Task: estimate the HSE result for Cd5HgS3Te3 (Cm).
Answer: distance from mercury to the closest atom in its first coordination shell 2.617 Å and longest Hg–neighbour distance in the first coordination sphere 2.784 Å

Q: What does HSE06+D3 give for C2H6Hg (No. 14)?
A: The distance from mercury to the closest atom in its first coordination shell is 2.106 Å and the longest Hg–neighbour distance in the first coordination sphere is 2.106 Å.

Task: estimate the HSE result for Cd4ZnHgSe5Te (No. 8).
Answer: distance from mercury to the closest atom in its first coordination shell 2.662 Å and longest Hg–neighbour distance in the first coordination sphere 2.780 Å

Q: What does r²SCAN give for Hg3Cu7 (No. 12)?
A: The distance from mercury to the closest atom in its first coordination shell is 2.611 Å and the longest Hg–neighbour distance in the first coordination sphere is 2.958 Å.

Q: What does GGA-PBEsol give for MnHgF2 (No. 12)?
A: The distance from mercury to the closest atom in its first coordination shell is 3.300 Å and the longest Hg–neighbour distance in the first coordination sphere is 3.568 Å.